Computed values

## CrRh₃ [Pmmn, orthorhombic]
r2SCAN+SOC results
MAE density: 0.44 MJ/m³
magnetocrystalline anisotropy (MCA): 0.15 meV per magnetic atom

## CoIrAl₂ [Fm3̄m, cubic]
r2SCAN meta-GGA results
a* value: 3
b*: 4
CIELAB chroma C*: 5

## Ir4Zn2GaGe [P4/mmm]
r2SCAN meta-GGA results
Vzz at the Ir nucleus: -2.63 ×10²¹ V/m²
asymmetry parameter η of the Ir EFG tensor: 0.79
modulus of the iridium nuclear quadrupole coupling e²Qq/h: 51.9 MHz
frequency of the uppermost Ir NQR line: 28.5 MHz

## La₂NTeF [I4̄m2, tetragonal]
r2SCAN meta-GGA results
polaron-renormalized electron effective mass: 1.3 m_e

## Pd₂AgAu₃In₃ [P6̄2m, hexagonal], 197Au Mössbauer spectroscopy
r2SCAN meta-GGA results
quadrupole splitting ΔEQ of Au: 0.37 mm/s
Vzz at the Au nucleus: 3.40 ×10²¹ V/m²
asymmetry parameter η of the Au EFG tensor: 0.35

## scheelite-type DyNbO₄, tungsten substituting for niobium (W_Nb)
DD-RSH-CAM results
remark: 4f levels left out
(0/-) charge transition level above the VBM: 5.37 eV
(0/-) charge transition level below the CBM: 1.26 eV

## orthorhombic V₂O₅ [Pmmn, orthorhombic], vanadium self-interstitial, in the growth that favours it most
r2SCAN+rVV10 with HSE06 band edges results
remark: further charges may be stable
defect formation enthalpy with the Fermi energy at midgap: -0.29 eV

## CsLu₇S₁₁ [Cmce, orthorhombic], on the r2SCAN+rVV10 structure
G0W0 and the Bethe-Salpeter equation, for the lowest exciton, which may be dark or indirect results
remark: estimated for the indirect exciton, with the direct one at 3.28 eV
theoretical Eg^opt: 3.21 eV